Calculated properties

formula, symmetry, method, volume [Å³/atom]
monoclinic MgIn2GeN4, Pc, r²SCAN, 13.5
Cd2SiO4, Pnma, r²SCAN, 13.1
triclinic molybdenum indium aluminum antimonide MoIn3Al8Sb12, P1, r2SCAN+rVV10, 30.5
tetragonal strontium aluminum telluride SrAl2Te4, I422, r²SCAN, 33.9